Simulation summary

formula; symmetry; case; functional; remark; result; experiment
α-quartz SiO2; -; +1.2% (0001) biaxial strain; r²SCAN; doubtful; hole effective mass (harmonic mean over directions) 3.258 mₑ; -
Cd3Mg4S4Se3; R3m; +2.4% biaxial strain in the (11-20) plane; PET-OMat-S (machine-learned potential); -; "energy relative to the unstrained structure 7.625 meV per atom; mean in-plane stress (negative in compression) 1.948 GPa"; -
Ge3HfO8; P2/m, #10; -; HSE06@PBE; -; theoretical minimum direct band gap 3.421 eV; -
HfSSe; P3m1, #156; +1% (0001) biaxial strain; vdW-DF; -; lowest zone-centre optic mode frequency (negative when imaginary) 91.22 1/cm; -
α-CaF2; -; -; PBEsol; -; static dielectric constant ε0 8.0; static permittivity = 6.85 (audio frequency)
Li2Mn3VO8; Cmc21, #36; -; PBE+U; -; net magnetic moment μ 0.86 μB per atom; -
AuGa3; Amm2, #38; shear strain of +4.5% between the [010] and [100] directions; PBEsol; -; "average nearest-neighbor distance ⟨dNN⟩ 2.685 Å; shortest Ga–X distance (X in the first shell) 2.677 Å; distance from gallium to the furthest atom in its first coordination sphere 3.059 Å"; -
ScGe2SbTe5; P3m1, #156; shear strain of +1.5% between the [1-100] and [0001] directions; rVV10; -; "average nearest-neighbor distance ⟨dNN⟩ 2.950 Å; shortest Sb–X distance (X in the first shell) 2.995 Å; distance from antimony to the furthest atom in its first coordination sphere 3.367 Å"; -